Computed values

crystal & space group & theory & cell volume per atom [Å³ per atom] \\
\hline
TiW2 & Fd-3m & TPSS & 17.2 \\
CsRb$_{3}$TeHI & Imm2 & PBEsol+D3 & 40.5 \\